Calculated properties

monoclinic Ca2PdCu [P2_1/m, monoclinic]
functional: r2SCAN
magnetization M: 0.00 Bohr magnetons per atom

tetragonal K3In4Bi4 [I4/mmm, tetragonal]
functional: LDA
magnetization M: 0.00 Bohr magnetons per atom

tetragonal Hf3Ge [P4_2/n, tetragonal]
functional: r2SCAN
magnetization M: 0.00 Bohr magnetons per atom

cubic Ni2MnIn [Fm-3m, cubic]
functional: r2SCAN
magnetization M: 1.22 Bohr magnetons per atom
lab value: saturation moment per atom 1.1 μB

ferroelectric barium monoaluminate
functional: r2SCANh
magnetization M: 0.00 Bohr magnetons per atom

orthorhombic BaCdOS [Cmcm, orthorhombic]
functional: HSE06
magnetization M: 0.00 Bohr magnetons per atom

Ca2Al2O5 [Ima2]
functional: r2SCAN+rVV10
magnetization M: 0.00 Bohr magnetons per atom

Sc3IrO6 [R-3]
functional: r2SCAN
magnetization M: 0.00 Bohr magnetons per atom

beta-CsCoO2
functional: r2SCAN+U
magnetization M: 0.00 Bohr magnetons per atom

orthorhombic Ba3AlSb3 [Cmce, orthorhombic]
functional: r2SCAN+rVV10
magnetization M: 0.00 Bohr magnetons per atom

Ag2CuTiO4 [P2/m]
functional: r2SCAN+U
magnetization M: 0.00 Bohr magnetons per atom

monoclinic SnSi2O6 [C2/c, monoclinic]
functional: r2SCAN
magnetization M: 0.00 Bohr magnetons per atom

rhombohedral Rb2BaCr2O8 [R-3m, rhombohedral]
functional: r2SCAN+U
magnetization M: 0.00 Bohr magnetons per atom

orthorhombic Ir2Si [Pnma, orthorhombic]
functional: r2SCAN
magnetization M: 0.00 Bohr magnetons per atom

orthorhombic VNi2P3 [Pnma, orthorhombic]
functional: r2SCAN
magnetization M: 0.00 Bohr magnetons per atom

Cd4Te3S [R3m]
functional: r2SCAN
magnetization M: 0.00 Bohr magnetons per atom